First-principles data

C10H12F4I2N2O2 (space group P2_1/c) was studied in r2SCAN+rVV10, where its quadrupole coupling size (N) equals 1.92 MHz, its highest NQR line (N) equals 1.71 MHz, its field gradient Vzz (I) equals 125 ×10²¹ V/m², its field gradient's asymmetry (I) equals 0.02, its quadrupole coupling size (I) equals 2086 MHz and its highest NQR line (I) equals 626 MHz.
Au4InGaSn2 (space group Imma) was studied in r2SCAN, where its wavelength (dip in reflectance) equals 690 nm and its reflectance (dip in reflectance) equals 80 %.